Computed values

DFT-HSE06 run on In₃CuAg₁₂ (P4/mmm, tetragonal), neutral V_Ag center (site 2 of 5), vs. pure elements, 32 atoms/cell (remark: doubtful: it includes the strain energy of another functional's geometry) finished: defect formation energy = 0.66 eV
DFT-r2SCAN run on SnIn₂ZnO₆ (R3, rhombohedral), neutral Zn_In center (site 1 of 2), vs. pure elements, 40 atoms/cell finished: defect formation energy = 2.72 eV
r²SCAN+SOC run on Nb₅HfC₄ (P1̄, triclinic), neutral V_C center (next to 1 Hf and 5 Nb), vs. pure elements, 30 atoms/cell (remark: doubtful: it includes the strain energy of another functional's geometry) finished: defect formation energy = 2.84 eV
DFT-r2SCAN run on Au₄SrBa₃ (Im3̄m, cubic), neutral Srᵢ center, vs. pure elements, 32 atoms/cell finished: defect formation energy = 2.63 eV
DFT-r2SCAN run on ScInN2 (Pmc21), neutral Sc interstitial, 32-atom cell, from the pure elements finished: defect formation energy = 1.93 eV
SCAN+rVV10 run on Sn₃GeO₈ (Cm, monoclinic), neutral V_O center (site 5 of 8), vs. pure elements, 36 atoms/cell (remark: doubtful: it includes the strain energy of another functional's geometry) finished: defect formation energy = 4.18 eV
r²SCAN-L run on TiHf₇C₈ (C2/m, monoclinic), neutral Ti_Hf center (site 1 of 4), vs. pure elements, 32 atoms/cell (remark: doubtful: it includes the strain energy of another functional's geometry) finished: defect formation energy = 0.52 eV
DFT-r2SCAN run on Al₂Ga₃As₄Sb (Cm, monoclinic), neutral V_Ga center (site 2 of 3), vs. pure elements, 30 atoms/cell finished: defect formation energy = 3.77 eV
r²SCAN+SOC run on WTl₂Cl₄Br₂ (C2/m, monoclinic), neutral Cl_Br center, vs. pure elements, 36 atoms/cell (remark: doubtful: it includes the strain energy of another functional's geometry) finished: defect formation energy = -0.36 eV
DFT-PBEsol run on Cu₆Pt₅ (P1, triclinic), neutral Bᵢ center, 33-atom host supercell, Pt-rich regime finished: defect formation energy = 0.20 eV
DFT-PBEsol run on Al₁₀CuAgMo₄ (Pmmm, orthorhombic), neutral Al_Mo center (site 1 of 3), vs. pure elements, 32 atoms/cell finished: defect formation energy = 1.67 eV
GAM run on InAu₅Ge (P4/mmm, tetragonal), neutral V_In center, vs. pure elements, 28 atoms/cell (remark: doubtful: it includes the strain energy of another functional's geometry) finished: defect formation energy = 0.58 eV
DFT-r2SCAN run on K2SrZn2S4 (C2/m), neutral Sr interstitial, 27-atom cell, from the pure elements finished: defect formation energy = 0.65 eV
DFT-PBEsol run on MnBi2GeS6 (R3), neutral Mn-on-Bi antisite (site 2 of 2), 30-atom cell, from the pure elements (remark: not the ground state) finished: defect formation energy = 0.31 eV
rev-vdW-DF2 run on LiRh4GaO8 (F-43m), neutral Ga-on-Rh antisite, 56-atom cell, from the pure elements (remark: doubtful: it includes the strain energy of another functional's geometry) finished: defect formation energy = -3.11 eV
DFT-HSE06 run on In₅AsSb₄ (C2/m, monoclinic), neutral In_Sb center (site 1 of 2), vs. pure elements, 30 atoms/cell (remark: doubtful: it includes the strain energy of another functional's geometry) finished: defect formation energy = -0.03 eV
SCAN+rVV10 run on Mg5MnS6 (C2/m), neutral F interstitial, 36-atom cell, from the pure elements (remark: doubtful: it includes the strain energy of another functional's geometry) finished: defect formation energy = -1.44 eV
DFT-r2SCAN run on Ti2Pt3S5Se5 (P3m1), neutral S vacancy (site 3 of 5), 45-atom cell, from the pure elements (remark: doubtful: it includes the strain energy of another functional's geometry) finished: defect formation energy = 1.88 eV
BEEF-vdW run on InCo₂Sc (P4/mmm, tetragonal), neutral V_Sc center, vs. pure elements, 32 atoms/cell (remark: doubtful: it includes the strain energy of another functional's geometry) finished: defect formation energy = 3.58 eV
r²SCAN+D3(BJ)+SOC run on Cu₂BaSi (Pmmn, orthorhombic), neutral Cuᵢ center, vs. pure elements, 32 atoms/cell (remark: doubtful: it includes the strain energy of another functional's geometry) finished: defect formation energy = 1.49 eV
PET-OMat-S (machine-learned potential) run on NiCrBaAs₂ (I4̄m2, tetragonal), neutral V_Ba center, vs. pure elements, 25 atoms/cell finished: defect formation energy = 2.26 eV
vdW-DF-cx run on Mo₃ZrS₆Te₂ (P3m1, trigonal), neutral V_Mo center (site 3 of 3), vs. pure elements, 36 atoms/cell (remark: doubtful: it includes the strain energy of another functional's geometry) finished: defect formation energy = 3.98 eV
DFT-PBEsol run on Ta₃Ti (P4/mmm, tetragonal), neutral V_Ti center, 32-atom host supercell, Ti-rich regime finished: defect formation energy = 2.34 eV
r²SCAN+D4 run on Ag4Al3 (Immm), neutral N interstitial, 35-atom cell, Ag-rich (remark: doubtful: it includes the strain energy of another functional's geometry) finished: defect formation energy = -0.02 eV
PET-OMat-S (machine-learned potential) run on Pd₅YMg₂ (I4/mmm, tetragonal), neutral Nᵢ center, vs. pure elements, 32 atoms/cell finished: defect formation energy = 1.23 eV
PET-OMat-S (machine-learned potential) run on Cr2Ru (Fd-3m), neutral Ru vacancy, 24-atom cell, Cr-rich finished: defect formation energy = 3.90 eV
DFT-HSE06 run on GaCu₂BaSe₄ (I4̄2m, tetragonal), neutral Ga_Cu center, vs. pure elements, 32 atoms/cell (remark: doubtful: it includes the strain energy of another functional's geometry) finished: defect formation energy = -1.62 eV
PET-MAD-S 1.6 (machine-learned potential) run on Mo2Si3C5 (Cm), neutral H interstitial, 30-atom cell, from the pure elements finished: defect formation energy = 0.84 eV
r²SCAN+D3(BJ) run on Mo2Ge3 (C2/m), neutral Ge interstitial, 30-atom cell, Mo-rich (remark: doubtful: it includes the strain energy of another functional's geometry) finished: defect formation energy = 0.21 eV
DFT (LDA) run on Fe₂UB₆ (Immm, orthorhombic), neutral V_Fe center, vs. pure elements, 27 atoms/cell (remark: doubtful: it includes the strain energy of another functional's geometry) finished: defect formation energy = 2.75 eV
DFT-HSE06 run on K2SrSnBr6 (R3), neutral K interstitial, 30-atom cell, from the pure elements finished: defect formation energy = -0.14 eV
r²SCAN+SOC run on Bi₂Pd₄Ca₃ (C2/m, monoclinic), neutral V_Pd center (9-fold site), vs. pure elements, 36 atoms/cell (remark: doubtful: it includes the strain energy of another functional's geometry) finished: defect formation energy = 0.88 eV